Simulation summary

1. Cu2ZnSnS4 (copper zinc tin sulphide) (I-4), iron dopant on a zinc site (Fe_{Zn}), 1 of 4 replaced: MACE-MPA-0 (machine-learned potential) substitution energy 1.00 eV
2. gamma-Nb4N3 (I4/mmm), calcium dopant on a niobium site (Ca_{Nb}) (5-fold site), 1 of 20 replaced: r²SCAN substitution energy 0.22 eV
3. Pb2SnSe3 (P2/m), iodine dopant on a selenium site (I_{Se}) (site 3 of 4), 1 of 12 replaced: LDA (remark: doubtful: it includes the strain energy of another functional's geometry) substitution energy 0.21 eV
4. Ti2VSi2 (P4/mbm), germanium dopant on a silicon site (Ge_{Si}), 1 of 12 replaced: MS-B86bl (remark: doubtful: it includes the strain energy of another functional's geometry) substitution energy 0.18 eV